According to WC, C15 ZrZn₂ (Fd3̄m) has an electronic density of states near the Fermi level (within about 0.2 eV) of 1.265 states/eV per atom.
According to DFT (r2SCAN), Pt₅Au (P4/mmm) has an electronic density of states near the Fermi level (within about 0.2 eV) of 1.365 states/eV per atom.
At the DFT (r2SCAN) level, CrRu₃ (Imm2) shows an electronic density of states near the Fermi level (within about 0.2 eV) of 0.972 states/eV per atom and an avg. Fermi velocity v_F of 4.164 10⁵ m/s.
At the HSE06+D3 level, ScSeF (Pmmn) shows a density ρ of 3.812 g cm⁻³, a mean nearest-neighbour distance of 2.259 Å, a lattice constant a of 3.536 Å, a unit cell dimension b of 5.328 Å, a length of lattice vector c of 6.608 Å and an average Se-site bond length (4 nearest neighbors) of 2.693 Å.
According to DFT (r2SCAN), HfVS₃Se (Pm) (remark: doubtful: it includes the strain energy of another functional's geometry) has a formation energy of -1.3 eV atom⁻¹.
According to DFT (r2SCAN), Sr₂SnO₄ (P4₂/ncm) (+2.4% biaxial strain in the (001) plane) (remark: doubtful) has a hole effective mass m_h* harmonically averaged over directions of 9.251 m_0.
At the r2SCAN+SOC level, CaAgGa₃ (I4̄m2) shows an electronic density of states near the Fermi level (within about 0.2 eV) of 0.322 states/eV per atom.
At the PET-OMAD-S (machine-learned potential) level, CdHg3Te4 (I-42m) (+2% biaxial strain in the (100) plane) shows a volume of 35 Å³ per atom.